Calculated properties

Q: What does rev-vdW-DF2 give for isolated Ni adatom on an unsupported GaTe monolayer (remark: the same atoms are lower as another defect; not checked against measurements)?
A: The binding energy of the free neutral atom to the sheet (positive if bound) is 3.27 eV.

Task: estimate the rev-vdW-DF2 result for intralayer Nb interstitial in free-standing monolayer 2H-WS2 (remark: the same atoms are lower as another defect; not checked against measurements).
Answer: binding energy of the free neutral atom to the sheet (positive if bound) 2.31 eV

Q: What does rev-vdW-DF2 give for interstitial B inside the layer in free-standing monolayer 1T-HfS2 (remark: depends on the cell's size; a carrier spreads over the cell; not checked against measurements)?
A: The binding energy of the free neutral atom to the sheet (positive if bound) is 3.38 eV.

Task: estimate the rev-vdW-DF2 result for an adatom of B on free-standing monolayer 2H-MoSe2 (remark: the same atoms are lower as another defect; not checked against measurements).
Answer: binding energy of the free neutral atom to the sheet (positive if bound) 2.59 eV

Q: What does rev-vdW-DF2 give for interstitial Nb inside the layer in free-standing monolayer 2H-WSe2 (remark: the same atoms are lower as another defect; not checked against measurements)?
A: The binding energy of the free neutral atom to the sheet (positive if bound) is 2.69 eV.